With LDA, we obtain for polar orthorhombic (Pca21) ZrO2 with La on 6.25% of the cation sites and compensating vacancies on 1.56% of the O sites ((001) film at 0% biaxial strain, one quasi-random Zr30La2O63 cell) (remark: not checked against measurements) a mean strain-clamped static permittivity, electronic plus ionic of 25.8, an ε_⊥ (static, normal to the film plane, fixed strain) of 28.1, an average high-frequency dielectric constant ε_∞ of 5.45, a κ along the long axis a (static, fixed strain) of 22.0, a low-frequency dielectric constant along [010], clamped cell of 27.1 and a static dielectric constant along the polar c axis at fixed strain of 28.1.
Calculations on rutile TiO2–SiO2 with (110) superlattice ordering (2 and 2 cation planes in turn, stress-free, space group Pmma, the ideal rutile cell's axes a ≤ b, single domain at 0 K and fixed strain) with r2SCAN+rVV10 with PBEsol's Born charges and ε∞ (remark: this method missed its lab check; functionals disagree on whether it's polar; undoped rutile TiO2 comes out much too soft) yield an average static dielectric constant of 158, a zero-frequency relative permittivity along the layer normal of 23.4, an ε_s along a of 35.4, a static permittivity in the b direction of 35.4 and a static ε_r along c of 404.
With r2SCAN, we obtain for polar orthorhombic (Pca21) Hf0.5Zr0.5O2 with B on 6.25% of the cation sites and compensating vacancies on 1.56% of the O sites (stress-free, one quasi-random Hf15Zr15B2O63 cell) a mean strain-clamped static permittivity, electronic plus ionic of 23.4, a κ along the long axis a (static, fixed strain) of 19.3, a low-frequency dielectric constant along [010], clamped cell of 24.4 and a static dielectric constant along the polar c axis at fixed strain of 26.4.
Calculations on perovskite SrHfO3 with 1 substitutional Sc_Hf and 1 interstitial H in 8 formula units (lowest arrangement found, stress-free, space group P1, pseudocubic axes a ≤ b ≤ c, single domain at 0 K and fixed strain) with r2SCAN+rVV10 with PBEsol's Born charges and ε∞ (remark: this method missed its lab check) yield an average static dielectric constant of 26.2, an ε_s along a of 24.5, a static permittivity in the b direction of 25.8 and a static ε_r along c of 28.2.
With r2SCAN, we obtain for monoclinic (P21/c) ZrO2 with Ge on 6.25% of the cation sites (clamped to the polar phase's (001) plane at +3% biaxial strain, in its own lowest orientation, one quasi-random Zr30Ge2O64 cell) (remark: not checked against measurements) a mean strain-clamped static permittivity, electronic plus ionic of 20.0, a static permittivity normal to the film at fixed strain, with its long axis in the film's plane and its twofold axis in the film's plane of 21.8, an average high-frequency dielectric constant ε_∞ of 4.79, a smallest principal static relative permittivity, strain-clamped of 16.9, an intermediate principal static dielectric constant at constant strain of 20.9 and a largest eigenvalue of the static dielectric tensor at fixed strain of 22.0.
Calculations on monoclinic P21/c ZrO2 co-doped with Lu (3.12%) and Nb (3.12%) on the cation sublattice (stress-free, one quasi-random Zr30LuNbO64 cell) with PBEsol yield a mean strain-clamped static permittivity, electronic plus ionic of 20.9, a smallest principal static relative permittivity, strain-clamped of 17.0, an intermediate principal static dielectric constant at constant strain of 21.9 and a largest eigenvalue of the static dielectric tensor at fixed strain of 23.9.
Calculations on P42/nmc tetragonal HfO2 containing 37.5% tin on the metal sites (stress-free, one quasi-random Hf20Sn12O64 cell) with HSE06 (remark: the same calculation in r2SCAN+rVV10 missed its lab check; the tetragonal cell is distorted, and is tetragonal only on average; linear only in small fields) yield a mean strain-clamped static permittivity, electronic plus ionic of 30.6, a smallest principal static relative permittivity, strain-clamped of 16.0, an intermediate principal static dielectric constant at constant strain of 34.5 and a largest eigenvalue of the static dielectric tensor at fixed strain of 41.2.
With r2SCAN, we obtain for polar orthorhombic (Pca21) ZrO2 with Co on 3.12% of the cation sites and compensating vacancies on 1.56% of the O sites (stress-free, one quasi-random Zr31CoO63 cell) a mean strain-clamped static permittivity, electronic plus ionic of 25.7, a κ along the long axis a (static, fixed strain) of 21.7, a low-frequency dielectric constant along [010], clamped cell of 27.3 and a static dielectric constant along the polar c axis at fixed strain of 28.2.
With r2SCAN, we obtain for polar orthorhombic (Pca21) ZrO2 with Ge on 3.12% of the cation sites and uncompensated vacancies on 1.56% of the O sites (stress-free, one quasi-random Zr31GeO63 cell) (remark: not checked against measurements) a mean strain-clamped static permittivity, electronic plus ionic of 26.1, an average high-frequency dielectric constant ε_∞ of 5.06, a κ along the long axis a (static, fixed strain) of 22.9, a low-frequency dielectric constant along [010], clamped cell of 27.4 and a static dielectric constant along the polar c axis at fixed strain of 27.9.
With LDA, we obtain for polar orthorhombic (Pca21) Hf0.5Zr0.5O2 with Sc on 6.25% of the cation sites and compensating vacancies on 1.56% of the O sites ((111) film at +3% biaxial strain, one quasi-random Hf15Zr15Sc2O63 cell) (remark: not checked against measurements) a mean strain-clamped static permittivity, electronic plus ionic of 28.8, an ε_⊥ (static, normal to the film plane, fixed strain) of 28.3, an average high-frequency dielectric constant ε_∞ of 5.26, a κ along the long axis a (static, fixed strain) of 22.0, a low-frequency dielectric constant along [010], clamped cell of 29.9 and a static dielectric constant along the polar c axis at fixed strain of 34.7.
With r2SCAN+rVV10 with PBEsol's Born charges and ε∞, we obtain for Sr4Ti3O10 (Ruddlesden-Popper) ((001) film at -2% biaxial strain, space group Cmce, the ideal Ruddlesden-Popper cell's axes a ≤ b, single domain at 0 K and fixed strain) (remark: this method missed its lab check) an average static dielectric constant of 70.1, a static ε_r perpendicular to the film surface of 51.0, an ε_s along a of 79.7, a static permittivity in the b direction of 79.7 and a static ε_r along c of 51.0.
With PBEsol, we obtain for rutile TiO2 with 1 Ti replaced by Ce in a supercell of 8 formula units (stress-free, space group Cm, the ideal rutile cell's axes a ≤ b, single domain at 0 K and fixed strain) (remark: the same calculation in r2SCAN+rVV10 missed its lab check; functionals disagree on how polar it is; the cell is polar, so this may be a frozen ferroelectric's response; undoped rutile TiO2 comes out much too soft) an average static dielectric constant of 89.6, an ε_s along a of 60.7, a static permittivity in the b direction of 60.7 and a static ε_r along c of 148.